Calculated properties

Formula  Symmetry  Method  Average volume per atom [A^3/atom]
Ge4 Ir1 Pt2  C2/m  DFT (r2SCAN)  17